Calculated properties

Q: What does r2SCAN+rVV10 give for the (110) facet of Ag$_5$Te$_4$ in I4/m?
A: The surface energy γ is 0.31 J m⁻².